According to HSE06, CSi₅ in R32 (-1% biaxial strain in the (0001) plane) has an out-of-plane strain normal to (0001) of 0.219 %.
At the rev-vdW-DF2 level, VZrS₂Se₂ in P3̄m1 (+2% biaxial strain in the (0001) plane) shows an out-of-plane strain normal to (0001) of -1.066 %.
According to HSE06, SnPb₄Se₂Te₃ in R3̄m (+2.25% biaxial strain in the (0001) plane) has an out-of-plane strain normal to (0001) of -2.269 %.
According to r2SCAN, In3Ga4SbAs6 in R3m (+2% biaxial strain in the (0001) plane) has an out-of-plane strain normal to (0001) of -1.004 %.
According to HSE06, RuSrTeO₆ in P312 (-1.5% biaxial strain in the (0001) plane) has an out-of-plane strain normal to (0001) of 1.464 %.
At the HSE06+D3 level, ZrS₂ in P6₃mc (+1% biaxial strain in the (0001) plane) shows an out-of-plane strain normal to (0001) of -0.481 %.
At the r2SCAN level, Ag7Cu in R-3m (-3% biaxial strain in the (0001) plane) shows an out-of-plane strain normal to (0001) of 2.753 %.
At the r2SCAN level, Sn₃In₃Au₄Sb₂ in R3m (+1% biaxial strain in the (0001) plane) shows an out-of-plane strain normal to (0001) of -1.724 %.